DFT results

ZnTe (F4̄3m, No. 216), tantalum at the zinc position (Ta(Zn))
functional: DD-RSH-CAM
remark: a charge may not be stable
minimum stable charge state: -2 e

aqueous cleavage of the Si-N bond of Si(NH2)2(OH)-NHSiH3 (a cluster model of silicon nitride) by water (helped by acetic acid), 3 further explicit waters, etchant at 1 mol/L, associative path
functional: ωB97M-V/C-PCM//B3LYP-D4
remark: this method missed its lab check
reactant-complex free energy at 25 °C, referenced to the free reactants: 22.4 kJ/mol
ΔG‡(TS1) vs. separated reactants (Si–O formation, 25 °C): 31.2 kJ/mol
Gibbs free energy of the first intermediate (adduct) relative to the separated reactants at 25 °C: 29.5 kJ/mol
ΔG of the second intermediate vs. separated reactants (adduct, 25 °C): 8.2 kJ/mol
ΔG‡ of TS3 (step with 2 H transfers) with respect to the separated reactants at 25 °C: 18.0 kJ/mol
G(INT3, adduct) − G(separated reactants) at 25 °C: -26.5 kJ/mol

amorphous oxide with a metal composition of In:Ga:Zn = 1:1:2, 90 O atoms, defect-free, quenched sample 1
functional: LAK on r²SCAN geometries
remark: such values missed their lab check; a learned potential made the glass
mean absolute ¹⁷O NQCC (C_Q) over all O nuclei: 3.28 MHz
mean abs(C_Q) of ¹⁷O (40 sites, O–metal CN = 3): 4.32 MHz
mean abs(C_Q) of ¹⁷O (50 sites, O–metal CN = 4): 2.45 MHz

TiSi₂ (Fddd, No. 70), 0.2 at.% excess Ti, with a the shortest axis and c the longest
functional: r²SCAN + dilute-defect thermodynamics
remark: this method missed its lab check on diffusion in compounds; a lower path may exist
effective activation energy for divacancy-mediated diffusion along the b axis at 300 °C (formation + migration): 6.90 eV

a-Si₃N₄ surface bearing 4.3 NH₂ groups and 4.3 NH groups per nm², reaction [C5H7O2]* + HfCpCl3 → Cl* + [C5H7O2]Hf(C5H5)Cl2 (HfCpCl3 = trichloro(cyclopentadienyl)hafnium) at a full inhibitor layer of acetylacetone (enol) (bound by Hacac + NH2* → C5H7O2* + NH3; 3.4 per nm²), 1.16 nm² cell, gas at 10 Pa
functional: transition-state theory on r²SCAN+rVV10
remark: not checked against measurements; from a constrained structure, not a true saddle; its edge-sharing tetrahedra may be unusually reactive; one patch of a glass that a learned potential made; the final products' energy is unknown; the slab has a lower form; with estimated vibrations
log10 of the net rate per site in s⁻¹ at 150 °C, ignoring competing reactions: -43.0
log10 of the net rate per site in s⁻¹ at 250 °C, ignoring competing reactions: -35.5
log10 of the net rate per site in s⁻¹ at 350 °C, ignoring competing reactions: -30.4

amorphous InGaZnO4 of low density (4.75 g/cm³), Ga atom (bonded to 4 O at 1.80 to 1.89 Å) (the lower in coupling of 2 such), defect-free, quenched sample 8
functional: HSE06 on r²SCAN geometries
remark: such values missed their lab check; a learned potential made the glass
⁷¹Ga quadrupole coupling constant (C_Q): 20.1 MHz

rearranged F-containing amorphous HfO₂ after replacement of 2.5 O/nm² with 2 F each, removal of one surface atom as HfF4(g), 1.20 nm² cell
functional: RPBE//r²SCAN+rVV10
remark: not checked against measurements; a rebuilt layer, which a real surface needn't reach; an upper bound; one patch of a glass that a learned potential made; the slab may be too thin
energy cost of removal at the easiest site found, with any ligands abstracted from the surface: 1.15 eV

Mo–Ag pair (neutral atoms, isolated), lowest electronic state found, head-on collision, by centre-of-mass energy
functional: scalar-relativistic LDA
remark: not checked against measurements
closest-approach distance at 1 eV: 1.959 Å
closest-approach distance at 3 eV: 1.855 Å
closest-approach distance at 10 eV: 1.659 Å
closest-approach distance at 30 eV: 1.426 Å
closest-approach distance at 100 eV: 1.153 Å
closest-approach distance at 300 eV: 0.919 Å

thermal atomic layer deposition of NiSi on the Ni/Si-terminated (111) surface of NiSi by sequential exposure to Ni(acac)2 and SiH₃Cl, doses: 10 Pa for 2 s then 100 Pa for 10 s, with 5 s purges, acac: acetylacetonate
functional: a mean-field microkinetic model on rev-vdW-DF2 (worse than guessing on published processes)
remark: this model missed its lab check; growth from the precursor alone may be false; the model has no sink for the precursor's carbon, so any that stays limits growth; some by-products' volatility is assumed; saturation is unsure, as dense layers rebuild the surface; no growth of NiSi, with solid SiO2 favoured; that may be false, as this functional puts deposition too far uphill; not yet steady
net Ni GPC at 400 °C: 0.00 atoms/nm²
net Si GPC at 400 °C: 0.00 atoms/nm²

argutite (GeO₂), vacant oxygen site (Va(O)), charge +1, spin 1/2, about C2v symmetry, nucleus: Ge with 5 O at 1.82 to 1.90 Å, with the most spin, mean of 2 alike
functional: HSE
remark: this charge is never the stable one; the isotropic part lacks core polarization
⁷³Ge A-tensor principal component with the smallest absolute value: -178 MHz
⁷³Ge principal hyperfine coupling constant of intermediate magnitude: -178 MHz
⁷³Ge A-tensor eigenvalue of largest magnitude: -198 MHz

a single Mo adatom on Mo(110) with Al in a quarter of its top layer
functional: r²SCAN+rVV10
remark: this method missed its lab check on metal adatoms; the added element's arrangement is assumed
adsorption energy relative to the free atom (negative = bound): -4.562 eV

alpha-quartz SiO₂ (P3₂21, No. 154), platinum interstitial (Ptᵢ), net spin 1 μB at charge -1 and 0 μB at charge -2, in a metastable form at charge -2
functional: HSE
remark: one charge is never the lowest (negative U); such values missed their lab check
relaxation energy in charge state -1, from the equilibrium geometry of charge state -2: 1.27 eV
Huang–Rhys factor in charge state -1, starting from the geometry of charge state -2: 59
effective phonon frequency ħΩ for charge state -1 in the -1/-2 configuration coordinate diagram: 17 meV
relaxation energy in charge state -2, from the equilibrium geometry of charge state -1: 1.86 eV
Huang–Rhys factor in charge state -2, starting from the geometry of charge state -1: 67
effective phonon frequency ħΩ for charge state -2 in the -1/-2 configuration coordinate diagram: 24 meV

SiF₃(NH₂)⁺ → NH₂⁺ + SiF₃ (gas phase)
functional: ωB97M-V//ωB97X-D3(BJ)
remark: not checked against measurements
0 K dissociation energy: 5.58 eV

calcium-substituted bulk GaN in the graphite-like hexagonal phase (sheets held planar, 6.25% of cations substituted, compensated by removing 2.08% of the nitrogen), stress-free, one quasi-random Ga45Ca3N47 cell
functional: DFT-LDA
remark: not checked against measurements
total energy difference with respect to the wurtzite phase: 395.1 meV per formula unit

4H-SiC, nitrogen interstitial adjacent to an oxygen interstitial (Nᵢ–Oᵢ), 4H polytype, charge -1, on the C site with 4 Si at 1.88 to 1.90 Å, atom: O with 1 C at 1.44 Å and 3 Si at 1.84 to 2.00 Å, part of the defect
functional: PBEsol ΔSCF on r²SCAN geometries
remark: such values missed their lab check
ΔE_B(O 1s) relative to O_C (q = +2): -3.06 eV

stack of α-In2Se3-type In2S3 (fourfold side up), α-In2Se3-type In2S3 (fourfold side up) and α-In2Se3-type In2S3 (fourfold side down) (bottom to top) in AcBbA BaCcB CaAbC stacking, sites lettered from the bottom, anions in capitals
functional: r²SCAN+rVV10
remark: not checked against measurements; rough, as the gap is nearly or fully closed
average electrostatic potential at the atoms of layer 2 relative to those of layer 1 (layers numbered from the bottom): 1429.4 mV
Δn_e transferred upwards from layer 1 to layer 2: 5.32 ×10¹² cm⁻²
average electrostatic potential at the atoms of layer 3 relative to those of layer 2 (layers numbered from the bottom): -81.9 mV
Δn_e transferred upwards from layer 2 to layer 3: 2.00 ×10¹² cm⁻²

V_O near the GeO₂/Ge(001) interface, 3.5 Å into the amorphous GeO2 from interface 2, at a site bonded to 2 Ge
functional: HSE
remark: one site in one model
total spin magnetization in charge state -1: 1 μB
closest Ge–Ge distance across the vacancy at charge -1: 3.25 Å
largest local magnetic moment by Hirshfeld analysis, on Ge, charge state -1: 0.30 μB

Si-site Co at the Σ11 symmetric tilt grain boundary with (113) boundary plane and [11̄0] tilt axis in fluorite CoSi₂, substituting on the most compressed Si site, one antisite atom per 0.94 nm²
functional: r²SCAN
remark: not checked against measurements
energy of the segregated solute minus that of the solute on a substitutional site in bulk CoSi₂: -0.90 eV

hydrogen-terminated silicon (111) with one Si-H bond per top-layer atom, etch step (*Si)3Si• + HBr(g) → (*Si)3SiBr + H(g) (the dangling bond taking Br from HBr), 1.15 nm² cell
functional: r²SCAN+rVV10
remark: its k-points omit Γ, so the gap may be too wide
vacuum-referenced energy of the slab's lowest unoccupied state after reaction and desorption of any volatile product: -3.82 eV

amorphous oxide with a metal composition of In:Ga:Zn = 2:1:1, In atom (bonded to 5 O; 3.51 Å from the defect) at interstitial H (charge -1; as H on metal; nearest metals In at 1.8 Å, In at 1.9 Å, Ga at 2.8 Å, In at 3.4 Å and Ga at 3.5 Å)
functional: LAK on r²SCAN geometries
remark: such values missed their lab check, which had only other elements; a learned potential made the glass; usually not the lowest form at this charge
QCC C_Q for In-115: -284 MHz

TiCr2 (Fd-3m)
functional: PBEsol + Boltzmann transport
remark: the same calculation in r2SCAN missed its lab check
electron mean free path at 295 K, ρλ/ρ_ph: 8.24 nm
electronic mean free path at 295 K, weighted by contribution to the current: 9.50 nm

gas-phase abstraction Cu(iPr-amd) + Cl → Cu(CH3CH(CH2)NC(CH3)NCH(CH3)CH3) + HCl, iPr-amd: N,N'-diisopropylacetamidinate
functional: ωB97X-D3(BJ)
length of the reacting C–H bond in the first reactant: 1.10 Å
Mayer bond order in reactant 1 of the C–H bond involved in the reaction: 0.97
q_Hirshfeld(Cu) in the first reactant: 0.36 e
q_Hirshfeld(C) at the reaction site in the first reactant: -0.13 e

O vacancy near the interface of orthorhombic Hf₀.₅Zr₀.₅O₂(100) on amorphous SiO₂, 0.6 Å into the amorphous SiO2 from interface 1, total charge 0, reaction: among the atoms of the O vacancy + H2, a step that breaks Zr-H, Hf-H and Si-H and forms Zr-H, Hf-H and Si-H
functional: HISS
remark: one path at one site in one model; a more direct path may be much lower; not checked against measurements
forward energy barrier: 1.95 eV
reverse barrier: 1.95 eV

Si₂₇C₁₈O₄₅H₅₄ model of porous organosilicate glass (SiCOH) with two methyls for every three silicon atoms, one H2 molecule, at one cell's lowest site, centred 3.04 Å from the nearest atom of the undisturbed glass, closest contact H to O 2.78 Å
functional: rev-vdW-DF2 on r²SCAN+rVV10 geometries
remark: not checked against measurements; the glass is a bond-switching model
solution energy E_sol (gas-phase reference, negative = bound): -0.11 eV